First-principles data

formula & symmetry & functional & result \\
\hline
C$_{20}$H$_{16}$N$_2$O$_8$ & P-1, no. 2 & r²SCAN+rVV10 & N 2p orbital occupancy per atom 3.5; N 2p-band center vs. VBM (occupied states) -4.27 eV \\
NpLa$_2$Na$_3$Se$_6$ & C2/m, no. 12 & r²SCAN+rVV10 & electron effective mass at 3° from the a axis 0.56 m_e; electron effective mass along the b axis 0.57 m_e; electron mass 3° off the ab-plane normal 0.65 m_e \\
ordered Mg$_{0.875}$Zn$_{0.125}$ & I4/mmm, no. 139 & r²SCAN & Fermi-level density of states 0.38 per eV per atom \\
GaZnMg$_6$Ba$_2$ & R-3m, no. 166 & r²SCAN & bulk elastic modulus 31 GPa \\